Simulation summary

a free-standing (100) slab of polar orthorhombic (Pca21) HfO2 with 6 cation layers (polar axis along c, 1 O replaced by NH on each surface per 25 Å² cell) was studied in r²SCAN+rVV10 (remark: not checked against measurements), where its mean effective coordination number CN_eff for cation plane 1 from the top surface and its counterpart from the bottom surface equals 4.9, its mean effective coordination number CN_eff for cation plane 2 from the top surface and its counterpart from the bottom surface equals 6.4 and its mean effective coordination number CN_eff for cation plane 3 from the top surface and its counterpart from the bottom surface equals 6.6.
Within r²SCAN+rVV10, an unsupported 5-cation-layer Hf0.5Zr0.5O2 (-111) slab cleaved from the monoclinic P21/c phase (Hf/Zr in alternate layers, double-sided adsorption, 5 H2O per side, cell area 44 Å²) (remark: not checked against measurements; some molecules are loosely bound and turn easily; sensitive to the arrangement of H) is found to have an ECoN in cation layer 1 (numbered from the side with the higher vacuum level) of 6.7, an ECoN in cation layer 2 (numbered from the side with the higher vacuum level) of 6.8, an ECoN in cation layer 3 (numbered from the side with the higher vacuum level) of 6.7, an ECoN in cation layer 4 (numbered from the side with the higher vacuum level) of 6.7 and an ECoN in cation layer 5 (numbered from the side with the higher vacuum level) of 6.7.
a free-standing (001) slab of polar orthorhombic (Pca21) ZrO2 with 6 cation layers (polar c axis, 1×2 supercell, 2 OH⁻ adsorbed on the positive surface and as many H⁺ on the negative surface per 53 Å² cell) was studied in r²SCAN+rVV10 (remark: not checked against measurements), where its cation layer 1 effective coordination number (layers numbered from the +P face) equals 5.4, its cation layer 2 effective coordination number (layers numbered from the +P face) equals 6.8, its cation layer 3 effective coordination number (layers numbered from the +P face) equals 6.7, its cation layer 4 effective coordination number (layers numbered from the +P face) equals 6.7, its cation layer 5 effective coordination number (layers numbered from the +P face) equals 6.6 and its cation layer 6 effective coordination number (layers numbered from the +P face) equals 5.4.